First-principles data

Compound & Space group & Case & Functional & Calculated energy band gap [eV] \\
\hline
NbPt$_{2}$Se$_{4}$Te$_{2}$ & Cm & - & rev-vdW-DF2 & 0.00 \\
magnesium pyroarsenate & P$\bar{1}$ & - & PBE0-1/3 & 6.90 \\
MnCu$_{4}$S$_{5}$ & I$\bar{4}$ & +1% biaxial strain in the (001) plane & PBEsol+DMFT & 0.00 \\
Mn2ZnGa & P4/mmm & - & MS-B86bl & 0.00 \\
Ge$_{6}$SnTe$_{8}$ & R$\bar{3}$ & - & DFT-HSE06 & 0.24 \\
Ge$_{2}$Te$_{3}$ & P1 & - & DFT-HSE06 & 0.48 \\
BClBrI & P2$_{1}$/m & +1% biaxial strain in the (010) plane & HSE06+D3 & 4.57 \\
C$_{6}$H$_{6}$N$_{2}$O$_{2}$Te & P$\bar{1}$ & - & rev-vdW-DF2 & 2.11 \\
PdZn7 & Fm-3m & - & BEEF-vdW & 0.00 \\
C18H12N6NiS4 & P-1 & at 2 GPa & HSE06+D3(BJ) & 2.03 \\
CsGeSbBr$_{6}$ & P312 & - & DFT-PBEsol & 2.60 \\
La2GaTe & P4/mmm & - & DFT-HSE06 & 0.00 \\